Q: What does HSE06+SOC give for mobile holes (h⁺) in triclinic LaCuW$_2$O$_8$ (lanthanum copper tungsten oxide) [P-1, triclinic]?
A: The (PF/τ)_max (300 K) is 7.8 ×10¹⁰ W/(m K² s), the (PF/τ)_max (600 K) is 11 ×10¹⁰ W/(m K² s) and the (PF/τ)_max (900 K) is 11 ×10¹⁰ W/(m K² s).

Q: What does r²SCAN+SOC give for mobile holes (h⁺) in chalcopyrite copper thiogallate [I-42d, tetragonal]?
A: The (PF/τ)_max (300 K) is 15 ×10¹⁰ W/(m K² s), the (PF/τ)_max (600 K) is 43 ×10¹⁰ W/(m K² s) and the (PF/τ)_max (900 K) is 64 ×10¹⁰ W/(m K² s).

Task: estimate the HSE06+SOC result for mobile holes (h⁺) in tetragonal germanium ditelluride (GeTe$_2$) [I-42d, tetragonal].
Answer: (PF/τ)_max (300 K) 5.9 ×10¹⁰ W/(m K² s), (PF/τ)_max (600 K) 20 ×10¹⁰ W/(m K² s) and (PF/τ)_max (900 K) 36 ×10¹⁰ W/(m K² s)

Q: What does HSE06+SOC give for mobile holes (h⁺) in monoclinic OsSbTe [P2$_1$/c, monoclinic]?
A: The maximum power factor divided by relaxation time at 300 K with a Seebeck coefficient magnitude of at least 100 μV/K is 15 ×10¹⁰ W/(m K² s).

Q: What does r²SCAN+SOC give for mobile holes (h⁺) in trigonal Ca$_3$SeS$_2$ [P-3m1, trigonal]?
A: The (PF/τ)_max (300 K) is 4.6 ×10¹⁰ W/(m K² s), the (PF/τ)_max (600 K) is 13 ×10¹⁰ W/(m K² s) and the (PF/τ)_max (900 K) is 25 ×10¹⁰ W/(m K² s).

Q: What does r²SCAN+SOC give for mobile holes (h⁺) in hexagonal BaSnGe$_3$O$_9$ [P-6c2, hexagonal]?
A: The (PF/τ)_max (300 K) is 10 ×10¹⁰ W/(m K² s), the (PF/τ)_max (600 K) is 13 ×10¹⁰ W/(m K² s) and the (PF/τ)_max (900 K) is 13 ×10¹⁰ W/(m K² s).

Task: estimate the r²SCAN+SOC result for electron transport in tetragonal YAgCr$_2$O$_8$ (yttrium silver chromium oxide) [I-4, tetragonal] (remark: The undoped crystal's own electrons and holes change the coefficient by 10 μV/K or more up to 10¹⁸ per cm³ at 900 K, and the second set's often at heavier doping and lower temperature too. Those values hang on the gap, and on giving electrons and holes the same relaxation time. r2SCAN usually makes a gap too narrow. HSE06 gives these bands a gap of 2.37 eV).
Answer: (PF/τ)_max (300 K) 7.3 ×10¹⁰ W/(m K² s), (PF/τ)_max (600 K) 15 ×10¹⁰ W/(m K² s) and (PF/τ)_max (900 K) 21 ×10¹⁰ W/(m K² s)

Q: What does r²SCAN+SOC give for mobile holes (h⁺) in orthorhombic SrAgAsO$_4$ [Cmcm, orthorhombic]?
A: The (PF/τ)_max (300 K) is 21 ×10¹⁰ W/(m K² s), the (PF/τ)_max (600 K) is 45 ×10¹⁰ W/(m K² s) and the (PF/τ)_max (900 K) is 56 ×10¹⁰ W/(m K² s).

Task: estimate the r²SCAN+SOC result for mobile holes (h⁺) in orthorhombic SbSe [Imm2, orthorhombic] (remark: The undoped crystal's own electrons and holes change the coefficient by 10 μV/K or more up to 10²⁰ per cm³ at 300 K, up to 10²⁰ at 600 K and up to 10²⁰ at 900 K, and the second set's often at heavier doping and lower temperature too. Those values, of which some even have their sign reversed, hang on the overlap, and on giving electrons and holes the same relaxation time. r2SCAN can close a real gap. HSE06 gives these bands a gap of 0.02 eV).
Answer: maximum power factor divided by relaxation time at 300 K with a Seebeck coefficient magnitude of at least 100 μV/K 14 ×10¹⁰ W/(m K² s) and maximum power factor divided by relaxation time at 600 K with a Seebeck coefficient magnitude of at least 100 μV/K 54 ×10¹⁰ W/(m K² s)

Q: What does r²SCAN+SOC give for mobile holes (h⁺) in perovskite strontium tantalum oxynitride [I4/mcm, tetragonal] (remark: The undoped crystal's own electrons and holes change the coefficient by 10 μV/K or more up to 10¹⁸ per cm³ at 900 K, and the second set's often at heavier doping and lower temperature too. Those values hang on the gap, and on giving electrons and holes the same relaxation time. r2SCAN usually makes a gap too narrow. HSE06 gives these bands a gap of 1.94 eV)?
A: The maximum power factor divided by relaxation time at 300 K with a Seebeck coefficient magnitude of at least 100 μV/K is 12 ×10¹⁰ W/(m K² s).

Q: What does HSE06+SOC give for mobile holes (h⁺) in tetragonal Ag$_2$CdGeO$_4$ [I-4, tetragonal]?
A: The (PF/τ)_max (300 K) is 5.5 ×10¹⁰ W/(m K² s), the (PF/τ)_max (600 K) is 14 ×10¹⁰ W/(m K² s) and the (PF/τ)_max (900 K) is 21 ×10¹⁰ W/(m K² s).

Task: estimate the HSE06+SOC result for mobile holes (h⁺) in orthorhombic CdBeS$_2$ (cadmium beryllium sulfide) [Pmc2$_1$, orthorhombic].
Answer: (PF/τ)_max (300 K) 5.7 ×10¹⁰ W/(m K² s), (PF/τ)_max (600 K) 17 ×10¹⁰ W/(m K² s) and (PF/τ)_max (900 K) 34 ×10¹⁰ W/(m K² s)